| compound | space group | case | functional | e²qQ/h for ⁶⁹Ga [MHz] | net unpaired spin inside the atomic Voronoi polyhedron [electrons] |
|---|---|---|---|---|---|
| wurtzite GaN | P63mc | Li on Ga's site next to interstitial H, charge 0, spin 1/2, about Cs symmetry, nucleus: Ga with 4 N at 1.94 to 1.95 Å, 4.76 Å from the atom with the most spin, mean of 2 alike | DD-PBE0 on HSE06 geometries | -3.44 | 0.003 |
| monoclinic Ga$_2$O$_3$ | - | nearest-neighbor $\mathrm{Sn_{Ga}}$–$\mathrm{Ca_{Ga}}$ pair, charge +1, spin 1/2, on the Ga site with 6 O at a mean 2.00 Å and the Ga site with 6 O at a mean 2.00 Å, about C1 symmetry, nucleus: Ga with 4 O at 1.81 to 1.90 Å, 1.9 Å from the atom with the most spin | PBEsol on HSE06 geometries | 27.8 | -0.003 |